DFT results

At the DFT (r2SCAN) level, a Ga atom (bonded to 4 O; 3.63 Å from the defect) at interstitial H (charge -1; as H on metal; nearest metals Ga at 1.8 Å, In at 1.9 Å, Ga at 2.2 Å, Ga at 3.2 Å and Ga at 3.3 Å) in amorphous In-Ga-Zn oxide (In:Ga:Zn = 1:4:1) (remark: not checked against measurements; a learned potential made the glass; usually not the lowest form at this charge; includes a lasting rearrangement of the glass; without the cell's charged background, about 0.2 eV higher per unit of positive charge; with the core hole its sign may differ) shows an initial-state chemical shift of the Ga 1s binding energy from its mean in the defect-free film of 0.01 eV and an initial-state Ga 1s core-level shift (CLS) from the same atom's binding energy in the pristine structure of -0.11 eV.